HSE06 ΔSCF on r2SCAN+rVV10 geometries predicts that a surface Hf atom (bonded to 6 O, and to O of the adsorbate; 1.8 Å below the adsorbate-free surface's top heavy atom) beside the adsorbed product of the step O-H* + O-Hf(OMe)3* → (O)2Hf(OMe)2* + MeOH (earlier: Hf(OMe)4 monomer binds at O-H and loses OMe as MeOH) on OH-terminated m-HfO<sub>2</sub>(-111) (terminal OH: 2.3 nm⁻², bridging OH: 2.3 nm⁻²) (surface coverage 0.76 nm⁻²) (remark: its lab check passed, but had no case like this; the product may have lower forms; less sure for a transition metal in a compound) has a ΔBE(Hf 4f7/2) vs. the substrate peak of 0.10 eV.